## FeO2H (#62)
r2SCAN+U results
density: 3.59 g/cm³
energy above competing phases: 63 meV/atom
experiment: density 4.26 g/cm³ (goethite, printed as specific gravity)

## ordered ScIn0.5Al0.5 (#225)
DFT-r2SCAN results
density: 4.62 g/cm³
cohesive energy: 3.97 eV/atom
states at Fermi level: 0.46 per eV per atom

## NiF3 (P2/m)
r2SCAN+U results
energy of formation: -1.79 eV/atom

## TaLaSiO6 (#1), no spin
DFT-PBE results
density: 6.07 g/cm³
cohesive energy: 7.03 eV/atom

## VAsO4 (#18)
r2SCAN+U results
net moment: 0.00 μB/atom

## RhWTa2 (#225)
DFT-r2SCAN results
centre of the filled Rh d states: -3.79 eV

## PuMnF6 (#225)
r2SCAN+U results
density: 4.51 g/cm³
energy above competing phases: -4 meV/atom

## CsAuSe2O8 (#12)
DFT-r2SCAN results
electronic permittivity by r2SCAN: 3.25

## AuAgBr3Cl (#5)
r2SCAN+rVV10 results
energy of formation: -0.36 eV/atom

## FeMnCsAs2 (#66)
DFT-r2SCAN results
net moment: 0.00 μB/atom

## Co3Rb4I12 (#166)
r2SCAN+U+rVV10 results
energy of formation: -0.80 eV/atom

## Zn2Mg7Y7La4 (#99), no spin
DFT-r2SCAN results
computed band gap: 0.00 eV